Computed values

crystal; system; theory; remark; nuclear quadrupole coupling constant C_Q of ⁶⁷Zn [MHz]; asymmetry parameter η of the electric field gradient tensor
amorphous InGaZnO4 with a low mass density of 5.53 g cm⁻³; Zn atom (bonded to 4 O at 1.89 to 2.07 Å), defect-free, quenched sample 5; r²SCAN; "such values missed their lab check; a learned potential made the glass"; -20.7; 0.52